Calculated properties

Ca<sub>3</sub>Pd<sub>4</sub>Bi<sub>8</sub> (Pbam, No. 55) | r2SCAN+rVV10 | interband ε2 (3 eV): 10 | interband ε2 (5 eV): 7.9
PtSiS (Pbca, No. 61) | DFT (r2SCAN) | field gradient Vzz (Si): 3.71 ×10²¹ V/m² | field gradient's asymmetry (Si): 0.39 | field gradient Vzz (S): 2.06 ×10²¹ V/m² | field gradient's asymmetry (S): 0.73 | quadrupole coupling size (S): 3.45 MHz | highest NQR line (S): 1.87 MHz
IrPt<sub>5</sub>Zn<sub>6</sub> (P2/m, No. 10) | DFT (r2SCAN) | unscreened plasma energy of free electrons: 6.76 eV | least unscreened plasma energy over polarisations: 6.09 eV | lowest plasmon: 16.83 eV | plasmonic quality −ε1/ε2 at 633 nm: 0.40 | sunlight absorbed by an opaque piece: 34 % | daylight through a 10 nm film: 30 %
Y<sub>2</sub>Ni<sub>3</sub>AuGa<sub>4</sub> (P-4m2, No. 115) | DFT (r2SCAN) | mean Bader basin volume (Y): 15.5 Å³ | mean Bader basin volume (Ni): 16.2 Å³ | mean Bader basin volume (Au): 23.3 Å³ | mean Bader basin volume (Ga): 16.2 Å³